Simulation summary

Within HSE06 + SOC, free holes in RhSnS [P21/c] is found to have a largest ratio of power factor to scattering time at room temperature of 11 ×10¹⁰ W/(m K² s), a largest ratio of power factor to scattering time at 600 K of 32 ×10¹⁰ W/(m K² s) and a largest ratio of power factor to scattering time at 900 K of 52 ×10¹⁰ W/(m K² s).
Within HSE06 + SOC, electrons in YSc(AsO4)2 [I-4m2] is found to have a S at carrier concentration 1e+18 cm⁻³ and T = 600 K of -520 μV K⁻¹, a S at carrier concentration 1e+19 cm⁻³ and T = 600 K of -325 μV K⁻¹, a S at carrier concentration 1e+20 cm⁻³ and T = 600 K of -161 μV K⁻¹ and a S at carrier concentration 1e+21 cm⁻³ and T = 600 K of -82 μV K⁻¹.
Within r2SCAN meta-GGA, molybdic oxide (MoO3) [Pc] (remark: signs depend on the cell's orientation) is found to have an ionic contribution to the electro-optic coefficient r33 of -28.1 pm/V, an ionic contribution to the electro-optic coefficient r62 of -25.2 pm/V, an ionic contribution to the electro-optic coefficient r11 of -18.7 pm/V, an ionic contribution to the electro-optic coefficient r21 of -13.6 pm/V, an ionic contribution to the electro-optic coefficient r31 of 7.12 pm/V and an ionic contribution to the electro-optic coefficient r23 of 5.91 pm/V.
Within r2SCAN+U, eveite Mn2(AsO4)(OH) (300 K) is found to have a frequency below which phonons contribute 50% of κL in 100 nm grains of 57 cm^-1 and a frequency below which phonons contribute 90% of κL in 100 nm grains of 159 cm^-1.